Within r2SCAN+rVV10 with HSE06 band edges, a CsBr(110)/CsICl2(01-12) junction is found to have a ΔE_v (film relative to the substrate) of 0.273 eV and a ΔE_c (film relative to the substrate) of 2.63 eV.

a monoclinic HfZrO4(10-2) [ferroelectric hafnia (210)]/ZnO(11-20) junction was studied in r2SCAN+rVV10 with HSE06 band edges, where its ΔE_v (film relative to the substrate) equals -0.265 eV and its ΔE_c (film relative to the substrate) equals 2.93 eV.

Within r2SCAN+rVV10 with HSE06 band edges, a BaF2(111)/SiS2(100) junction is found to have a ΔE_v (film relative to the substrate) of -2.43 eV and a ΔE_c (film relative to the substrate) of 2.53 eV.

Within r2SCAN+rVV10 with HSE06 band edges, P42/mnm GeO2(110) on P42/ncm AuBr(001), fit 2 is found to have a ΔE_v (film relative to the substrate) of -3.28 eV and a ΔE_c (film relative to the substrate) of -2.03 eV.

Within r2SCAN+rVV10 with HSE06 band edges, P63/mmc MoS2(0001) on Aem2 Bi2TeO5(100) is found to have a ΔE_v (film relative to the substrate) of 0.414 eV and a ΔE_c (film relative to the substrate) of -1.23 eV.

Within r2SCAN+rVV10 with HSE06 band edges, a Cu2O(111)/ZnGa2O4(111) junction, lattice match 2 is found to have a ΔE_v (film relative to the substrate) of 1.48 eV and a ΔE_c (film relative to the substrate) of -0.987 eV.

an AgInTe2(001)/CdTe(100) junction, lattice match 2 was studied in r2SCAN+rVV10 with HSE06 band edges, where its ΔE_v (film relative to the substrate) equals 0.353 eV and its ΔE_c (film relative to the substrate) equals -0.141 eV.

Within r2SCAN+rVV10 with HSE06 band edges, an InSbS3(001)/Al2Ge2O7(100) junction is found to have a ΔE_v (film relative to the substrate) of 2.78 eV and a ΔE_c (film relative to the substrate) of -0.723 eV.

Within r2SCAN+rVV10 with HSE06 band edges, a BaF2(111)/Ge2Sb2Te5(0001) junction, lattice match 2 is found to have a ΔE_v (film relative to the substrate) of -4.69 eV and a ΔE_c (film relative to the substrate) of 3.82 eV.

a PbSb2O6(10-11)/SrSb2O6(10-11) junction was studied in r2SCAN+rVV10 with HSE06 band edges, where its ΔE_v (film relative to the substrate) equals 1.60 eV and its ΔE_c (film relative to the substrate) equals -0.0436 eV.

a BeF2(10-10)/MgF2(100) junction was studied in r2SCAN+rVV10 with HSE06 band edges, where its ΔE_v (film relative to the substrate) equals -0.508 eV and its ΔE_c (film relative to the substrate) equals 0.927 eV.

a Si(110)/Cu2SnS3(010) junction was studied in r2SCAN+rVV10 with HSE06 band edges, where its ΔE_v (film relative to the substrate) equals -0.0741 eV and its ΔE_c (film relative to the substrate) equals 0.439 eV.

a BaZrO3(100)/TeO2(101) junction was studied in r2SCAN+rVV10 with HSE06 band edges, where its ΔE_v (film relative to the substrate) equals 0.0232 eV and its ΔE_c (film relative to the substrate) equals 0.577 eV.

Within r2SCAN+rVV10 with HSE06 band edges, Fd-3m C(111) on C2/m In2Si2O7(110) is found to have a ΔE_v (film relative to the substrate) of 3.09 eV and a ΔE_c (film relative to the substrate) of 3.62 eV.

Within r2SCAN+rVV10 with HSE06 band edges, a SrF2(111)/MgO2H2(0001) junction is found to have a ΔE_v (film relative to the substrate) of -2.87 eV and a ΔE_c (film relative to the substrate) of -0.345 eV.

Within r2SCAN+rVV10 with HSE06 band edges, a CaMoO4(001)/tetragonal ZrO2(001) junction is found to have a ΔE_v (film relative to the substrate) of -0.331 eV and a ΔE_c (film relative to the substrate) of -1.20 eV.

Within r2SCAN+rVV10 with HSE06 band edges, a MgAl2O4(111)/Li2O(111) junction is found to have a ΔE_v (film relative to the substrate) of -0.639 eV and a ΔE_c (film relative to the substrate) of -0.0356 eV.

a cubic CdS(110)/Si2CN4(100) junction was studied in r2SCAN+rVV10 with HSE06 band edges, where its ΔE_v (film relative to the substrate) equals 0.729 eV and its ΔE_c (film relative to the substrate) equals -2.93 eV.

Within r2SCAN+rVV10 with HSE06 band edges, Fm-3m CdO(100) on P21/m Zn3Mo2O9(001) is found to have a ΔE_v (film relative to the substrate) of 0.647 eV and a ΔE_c (film relative to the substrate) of -2.88 eV.

P63/mmc MoTe2(0001) on P42/nmc ZrO2(101) was studied in r2SCAN+rVV10 with HSE06 band edges, where its ΔE_v (film relative to the substrate) equals 2.55 eV and its ΔE_c (film relative to the substrate) equals -1.93 eV.

Within r2SCAN+rVV10 with HSE06 band edges, a rhombohedral Al2O3(01-12)/KO(111) junction, lattice match 2 is found to have a ΔE_v (film relative to the substrate) of -2.98 eV and a ΔE_c (film relative to the substrate) of 0.982 eV.

a CdTe(110)/Rb2CaH4(001) junction was studied in r2SCAN+rVV10 with HSE06 band edges, where its ΔE_v (film relative to the substrate) equals 1.72 eV and its ΔE_c (film relative to the substrate) equals -1.42 eV.

Within r2SCAN+rVV10 with HSE06 band edges, a Li2S(111)/Rb2TeCl6(111) junction is found to have a ΔE_v (film relative to the substrate) of 1.49 eV and a ΔE_c (film relative to the substrate) of 2.74 eV.

a SrBi2Ta2O9(110)/Ca2SnO4(010) junction was studied in r2SCAN+rVV10 with HSE06 band edges, where its ΔE_v (film relative to the substrate) equals -0.336 eV and its ΔE_c (film relative to the substrate) equals -1.08 eV.